At the PET-MAD-S 1.6+D3(BJ) (machine-learned potential) level, Ga4TeSeS2 (space group P3m1, no. 156) (remark: without LO-TO splitting) shows a highest-frequency Γ mode without LO–TO splitting of 336 cm⁻¹.

According to PET-MAD-S 1.6 (machine-learned potential), ordered Cd0.5Zn0.5O (space group R3m, no. 160) (remark: without LO-TO splitting) has a highest-frequency Γ mode without LO–TO splitting of 550 cm⁻¹.

At the DFT-PBEsol level, AgLiBaGeSe4 (space group I-4, no. 82) (uniaxial strain ε = +1% along [001]) (remark: without LO-TO splitting) shows a highest-frequency Γ mode without LO–TO splitting of 322 cm⁻¹.

At the MACE-MPA-0 (machine-learned potential) level, γ-titanium monoaluminide (remark: without LO-TO splitting) shows a highest-frequency Γ mode without LO–TO splitting of 273 cm⁻¹.